Computed values

ferroelectric LiNbO₃ (R3c), Cl_O center, chemical potentials referenced to the elemental phases by rev-vdW-DF2 with HSE06 band edges (remark: not converged with the cell's size; not checked against measurements) → formation energy with Fermi level in mid gap 1.80 eV, most stable charge with Fermi level in mid gap 1 e
(0001) surface of β-Si₃N₄ with 6.0 OH and 6.0 NH groups per square nanometre, reaction OH* + BuSH → SBu* + H2O (BuSH = butanethiol), A = 1.50 nm² per cell by r2SCAN+rVV10 (remark: this method missed its lab check on barriers; the slab has a lower form) → activation barrier (from the adsorbed state) 2.43 eV, transition-state energy (relative to the separated reactants) 1.81 eV
the gas-phase reaction SiCl(CH3)3 + Si(OH)3(Si(OH)3) → Si(CH3)3(Si(OH)3) + SiCl(OH)3, second reactant: a molecular model of an oxygen vacancy, which is an Si-Si bond; surface modeled: silica by PBE0-D3(BJ)//ωB97X-D3(BJ) (remark: not checked against measurements) → reaction enthalpy at 298 K 7.8 kJ/mol
gaseous pyrazine by ωB97X-D3(BJ) → Hirshfeld charge on each CH group 0.09 e, Hirshfeld charge on each N atom -0.17 e
gaseous Ni(dmamp)⁺, triplet, cation of: (1-dimethylamino-2-methyl-2-propoxo)nickel by B2GP-PLYP-D3(BJ)//ωB97X-D3(BJ) (remark: the singlet is spin-contaminated, so the true gap may differ much) → electronic energy of the singlet relative to the triplet 0.34 eV
pristine rhodium (111) substrate, C atom (bonded to 2 H and C, and to Rh of the surface; one of 2 alike) of intact adsorbed C2H4, surface coverage 1.01 nm⁻² by r2SCAN+rVV10 → bond length C-H 1.09 Å, bond length C-C 1.41 Å, bond length C-Rh (to the surface) 2.14 Å, height above the adsorbate-free surface's top heavy atom 2.3 Å
am-InGaZnO₄, Zn atom (bonded to 4 O at 1.96 to 2.08 Å), defect-free, melt-quenched sample 5 by HSE06 on r2SCAN geometries (remark: such values missed their lab check; a learned potential made the glass) → quadrupole coupling C_Q of ⁶⁷Zn -19.2 MHz
Ge by r²SCAN → on-site force constant of Ge (in any direction) 11.7 eV/Å²
the reaction CHCHCHCCH* → CHCHCCH* + CH* on Al-terminated θ-CuAl2(001) by harmonic transition-state theory on optB88-vdW//rev-vdW-DF2 (remark: the same calculation in rev-vdW-DF2 missed its lab check on barriers) → log10 of the forward rate constant in s⁻¹ (200 °C) 0.6, log10 of the forward rate constant in s⁻¹ (300 °C) 2.7, log10 of the forward rate constant in s⁻¹ (400 °C) 4.3, log10 of the backward rate constant in s⁻¹ (300 °C, per site at unit coverages) 2.1
reaction Al(Me-amd)* → Al* + Me-amd* on Ru(0001), Me-amd: N,N'-dimethylacetamidinate by RPBE//rev-vdW-DF2 (remark: this method puts whole depositions too far uphill) → reaction energy (each species adsorbed separately) 0.04 eV
(Al + Ta)-doped rutile TiO₂ (8-f.u. cell, Ti sites substituted with 1 Al and 1 Ta), lowest-energy configuration found, relaxed to zero stress, space group Cm, parent rutile axes with a ≤ b by PBEsol on r2SCAN+rVV10 geometries (remark: not checked against measurements) → mean Born effective charge of Ta along a 7.09 e, mean Born effective charge of Ta along b 7.09 e, mean Born effective charge of Ta along c 8.60 e, mean Born effective charge of O along a -2.90 e, mean Born effective charge of O along b -2.90 e, mean Born effective charge of O along c -3.40 e
one Mo adatom at the triangular-microfaceted B step of the Ir(111) surface by RPBE → energy at the step's foot relative to the terrace -0.724 eV
an extra Cu atom in hydrogenated amorphous silicon carbonitride (SiCN:H) with 21% H, mean over cells' lowest sites by DD-PBE0 on r2SCAN geometries (remark: not checked against measurements; the glass is a bond-switching model; the guest binds to a flaw of the glass in some cells; charge or spin leaves the guest in some cells) → transition level above valence band (0/-1) 2.46 eV
wurtzite GaN (P63mc), Fe on Ga's site next to a vacancy of N, charge +2, spin 2, about Cs symmetry, nucleus: Fe with 3 N at 1.93 Å, part of the defect and with the most spin by DD-PBE0 on HSE06 geometries → net spin on the atom (in its Voronoi cell) 3.704 electrons
gas-phase dissociative attachment (e + RuO₂(OH) → OH⁻ + RuO₂) by B2GP-PLYP-D3(BJ)//ωB97X-D3(BJ) (remark: not checked against measurements) → thermochemical threshold energy at 0 K 1.60 eV
HF₂⁻-induced Ge–Ge cleavage of GeHF₂-GeH₃ in water (cluster model for Ge), 3 additional explicit H₂O, etchant at 1 mol L⁻¹, alternative pathway (associative) rather than the lowest found by r2SCAN-D4/SMD//B3LYP-D4 (remark: this method missed its lab check; rough, as a constrained structure stands in for a saddle; ωB97M-V's barriers for Ge and SiGe are far above those from measured etch rates) → Gibbs energy barrier at 25 °C (largest rise from the reactants or any minimum reached first) 121.5 kJ/mol
polar o-HfO₂ with 6.25% of the cations replaced by Yb and 1.56% of the O sites left vacant as compensation, σ = 0, Hf₃₀Yb₂O₆₃ SQS (one configuration), lowest path found for P reversal of 32 f.u., no constraint on the path by GGA-PBEsol (remark: not checked against measurements) → switching barrier 52.0 meV per formula unit
a-Hf₀.₅Zr₀.₅O₂/a-SiO₂ stack, model's 9 O atoms bonded to two Hf and two Zr in the amorphous Hf0.5Zr0.5O2 in a stack by PBEsol on HSE06 geometries (remark: atoms' shifts narrowly missed their lab check; one small model of the interface) → mean initial-state O 1s binding-energy shift (relative to the mean line inside the amorphous Hf0.5Zr0.5O2) 0.29 eV, lowest initial-state O 1s binding-energy shift (relative to the mean line inside the amorphous Hf0.5Zr0.5O2) 0.01 eV, highest initial-state O 1s binding-energy shift (relative to the mean line inside the amorphous Hf0.5Zr0.5O2) 0.51 eV
cubic Nb (Im3̄m), B interstitial at the (112) coherent twin boundary, after in-plane rigid-body translation from the ideal configuration by r²SCAN (remark: not checked against measurements; may be too low, as whole planes slid; may not be converged with the cell's size) → segregation energy (on the lowest site in the fault, negative if bound) -0.228 eV
amorphous InZnO_x (In/Zn = 2/1), In atom (bonded to 5 O; 3.50 Å from the defect) at an O vacancy (charge +2; the missing O was bonded to 3 In; nearest metals In at 2.1 Å, In at 2.6 Å, In at 3.4 Å, In at 3.5 Å and In at 3.5 Å) by LAK on r2SCAN geometries (remark: such values missed their lab check, which had only other elements; a learned potential made the glass) → quadrupole coupling C_Q of ¹¹⁵In -204 MHz
SiH(CH₃)₂* → SiHCH₃* + CH₃* on W(110) by harmonic transition-state theory on RPBE//rev-vdW-DF2 → log10 of the forward rate constant in s⁻¹ (200 °C) 9.7, log10 of the forward rate constant in s⁻¹ (300 °C) 10.3, log10 of the forward rate constant in s⁻¹ (400 °C) 10.7, log10 of the backward rate constant in s⁻¹ (300 °C, per site at unit coverages) 3.3
the intermediate in the aqueous cleavage of the Si-N bond of Si(NHSiH3)3-NH2 (a cluster model of silicon nitride) by water (helped by NH4⁺), 3 further explicit waters, etchant at 1 mol/L, associative path; at this point: adduct by B3LYP-D4/C-PCM → Si-N distance (bond to the leaving group) 2.050 Å, Si-O distance (new bond) 1.771 Å, angle between the new bond and the bond to the leaving group 177 degrees
atomically smooth, adsorbate-free RhAl(110) with the CsCl structure, (1×1) surface cell by LAK + Boltzmann transport (remark: the same calculation in r2SCAN missed its lab check on pure metals) → diffuseness 1 - p of electron scattering (share of drift momentum lost, 0 if specular) 0.093, added resistivity times thickness per surface of a thick film (averaged over current directions) 2.71 μΩ cm nm, added resistivity times thickness per surface of a thick film (current along [001]) 1.58 μΩ cm nm, added resistivity times thickness per surface of a thick film (current along [1-10]) 3.83 μΩ cm nm, diffuseness 1 - p of electron scattering (share of drift momentum lost, 0 if specular) (before relaxation) 0.083, added resistivity times thickness per surface of a thick film (if it were fully diffuse) 29.29 μΩ cm nm
unsupported (001) nanosheet comprising 6 cationic layers of orthorhombic Pca21-ZrO₂, c as the polar axis, negative surface decorated with H⁺ and positive surface with OH⁻, 1 of each per 1×2 cell of area 53 Å² by r2SCAN+rVV10 (remark: the same calculation in HSE06 missed its lab check; sensitive to the arrangement of H; the k-mesh can miss a band edge) → ionisation energy (from the bulk band edge, polarization's positive face) 8.23 eV, ionisation energy (from the bulk band edge, polarization's negative face) 7.01 eV
Mo4 adsorbed on single-layer 1T-PtSe₂, putative global minimum, unreacted with the surface by GGA-PBEsol (remark: the same calculation in r2SCAN+rVV10 missed its lab check; rests on an intact structure that is metastable against reacting with the surface; the program warned about an electronic state; the heaped form may be barely stable, or a saddle) → binding energy per atom against isolated adatoms (positive if bound) 1.73 eV, energy to detach one atom as an isolated adatom 2.35 eV
Mo(C₂H₄)(CO)₂ → Mo(C₂H₄)(CO) + CO (gas phase) by B2GP-PLYP-D3(BJ)//ωB97X-D3(BJ) (remark: not checked against measurements; a ground state's spin is unsure) → bond dissociation energy at 0 K 2.58 eV
2H-WS2 (P63/mmc), Er on W's site, in the growth that favours it most, with chemical potentials relative to the elements of -5.88 eV for Er and -2.68 eV for W by r2SCAN+rVV10 with HSE06 band edges (remark: the guest's 4f shell is frozen; not checked against measurements) → formation energy with Fermi level at valence band top (charge 0) 3.71 eV, formation energy with Fermi level at valence band top (charge -1) 3.84 eV, formation energy with Fermi level at valence band top (charge -2) 4.82 eV, formation energy with Fermi level in mid gap 3.05 eV
amorphous InGaO_x (In/Ga = 1/2), Ga atom (bonded to 5 O; 2.33 Å from the defect) at interstitial H (charge -1; as a hydroxyl; nearest metals Ga at 2.3 Å, Ga at 2.6 Å, Ga at 2.7 Å, In at 2.8 Å and Ga at 3.1 Å) by LAK on r2SCAN geometries (remark: such values missed their lab check; a learned potential made the glass; metals trap two of the electrons, and in HSE06 such forms are almost never as stable as charge +1; includes a lasting rearrangement of the glass) → quadrupole coupling C_Q of ⁷¹Ga 26.3 MHz
non-crystalline Al₂O₃ with 7.2 surface OH groups per square nanometer, reaction O-H* + MoCl5 → O-MoCl4* + HCl at a full inhibitor layer of iodoethane (bound by EtI + H* → C2H5* + HI; 4.5 per nm²), less one molecule per cell,, cell footprint 1.11 nm², gas pressure set to 10 Pa by transition-state theory on optB88-vdW//r2SCAN+rVV10 (remark: not checked against measurements; one patch of a glass that a learned potential made; the slab has a lower form; with estimated vibrations) → log10 of the net rate per site in s⁻¹, ignoring competing reactions (250 °C) 0.0, log10 of the net rate per site in s⁻¹, ignoring competing reactions (400 °C) -0.3, log10 of the net rate per site in s⁻¹, ignoring competing reactions (550 °C) -0.4
isolated neutral Ag–Hf atom pair, state: lowest found, energy reference: free atoms by scalar-relativistic MP2 (remark: not checked against measurements; lacks spin-orbit coupling, which matters here) → interaction energy (1.8 Å apart) 5.570 eV, interaction energy (2 Å apart) 1.583 eV, interaction energy (2.2 Å apart) -0.167 eV, interaction energy (2.4 Å apart) -0.944 eV
gaseous SnCl3(NC4H8), name: trichloro(pyrrolidino)tin by ωB97M-V//ωB97X-D3(BJ) (remark: the ion is at best metastable) → change in the cation's energy on relaxing from the neutral's geometry -0.88 eV
amorphous HfO2 with 6.7 OH per nm², Cl atom (in Cl2HHfO; bonded to Hf; one of 2 alike) of the adsorbed product of the step O-HfCl3* + H2O → O-HfCl2(OH)* + HCl (earlier: HfCl4 binds at O-H and loses Cl as HCl), coverage 0.84 per nm² by r2SCAN on r2SCAN+rVV10 geometries (remark: one small patch, and a learned potential made the glass; the product may have lower forms) → Bader charge of Cl (ground state) -0.67 e, Bader charge of Cl (with the core hole, counting its charge) 0.09 e, adsorbate's gain of Bader electrons with the core hole (which overstates the charge transfer) 0.18, range of the initial-state Cl 2p3/2 shifts over the like atoms (highest less lowest) 0.24 eV